Computed values

crystal & space group & system & method & remark & result \\
\hline
GaAs & - & Pt in an interstitial position ($\mathrm{Pt_{i}}$), charge +1, spin 1/2, about C1 symmetry, nucleus: As with 4 Ga at 2.46 to 2.54 Å and 1 Pt at 2.62 Å, 4.28 Å from the atom with the most spin & DD-PBE0 on HSE06 geometries & the isotropic part lacks core polarization & isotropic ⁷⁵As hyperfine coupling a -2.95 MHz; axial ⁷⁵As hyperfine coupling b (A∥ = a + 2b) 17.6 MHz \\
amorphous In-Ga oxide (In:Ga = 1:5) & - & O atom (neighbours Ga at 1.79 Å (which has 4 O), Ga at 1.82 Å (4 O); 3.7 Å from the defect) at an O vacancy (charge +2; the missing O was bonded to 4 Ga; nearest metals Ga at 2.2 Å, Ga at 2.2 Å, Ga at 2.5 Å, Ga at 2.7 Å and Ga at 3.5 Å), 1 eV broadening, energy scale calibrated to ZnO's measured peak & r²SCAN with half a core hole & such values missed their lab check; a learned potential made the glass & onset of the O K-edge absorption (where the cross-section reaches 0.25 Mb) 531.79 eV; centroid of the O K-edge absorption (over 528 to 548 eV) 538.78 eV; peak energy of the O K-edge absorption (1st of 3 peaks) 535.3 eV; peak energy of the O K-edge absorption (2nd of 3 peaks) 538.9 eV; peak energy of the O K-edge absorption (3rd of 3 peaks) 546.3 eV \\
SiH2I2 adsorbed on Si-terminated tetragonal MoSi2(112) precovered with 1.8 C6H6 per nm² & - & 1.65 nm² cell & rev-vdW-DF2 & - & net Bader charge on the adsorbate 0.01 e; work function change on adsorption -0.03 eV; highest harmonic wavenumber of the adsorbate 2180 cm-1 \\
Ni$_2$Si & Pnma & bismuth impurity atoms dissolved, rich limits from the elemental reference phases or the onset of spontaneous vacancy formation, neglecting secondary compound phases & PBEsol on r²SCAN geometries & the same calculation in r2SCAN missed its lab check; this route is in doubt & equilibrium activation energy of diffusion by Ni vacancies, from its most stable site (Ni-rich) 5.59 eV; equilibrium activation energy of diffusion by Ni vacancies, from its most stable site (Si-rich) 1.84 eV \\
amorphous mixed oxide of indium, gallium and zinc in the atomic proportions 3:1:1 & - & O atom (bonded to 1 In, 1 Ga and 1 Zn; 3.72 Å from the defect) at an O vacancy with one H 3.6 Å away (charge -1; as H on metal; the missing O was bonded to 2 In and 1 Zn; the metals nearest to the vacant site are In at 1.6 Å, In at 2.1 Å, In at 2.2 Å, Zn at 2.6 Å and Zn at 3.1 Å) & DFT (r2SCAN) & such values missed their lab check; a learned potential made the glass; it may ionize in a larger cell; metals trap two of the electrons, and in HSE06 such forms are almost never as stable as charge +1 & quadrupole coupling C_Q of ¹⁷O 4.17 MHz; field-gradient asymmetry η 0.62 \\
Ba/Zr co-doped CaTiO$_3$ perovskite (4 Ba replacing Ca and 4 Zr replacing Ti per 8 f.u.) & - & one SQS realization, zero-stress geometry, s.g. P1 & r²SCAN+rVV10 & not checked against measurements & computed band gap 2.99 eV \\
an O vacancy near the interface of amorphous HfO2 on monolayer WS2 & - & 3.0 Å into the amorphous HfO2 from interface 2, at a site bonded to 4 Hf & r²SCAN+rVV10 & one site in one model; one charge is only metastable; the same calculation in HSE06 missed its lab check & transition level above valence band of monolayer WS2 (+1/0) 2.11 eV \\
one additional Mo atom in normal-density a-SiO$_2$ (bond-switching model) & - & defect charge +2, E$_F$ at mid-gap, mean over cells (lowest-energy site in each) & PBEsol on r²SCAN geometries & not checked against measurements; the glass is a bond-switching model & solution energy (against bulk Mo) 6.03 eV; solution energy (against a free Mo atom) -1.09 eV \\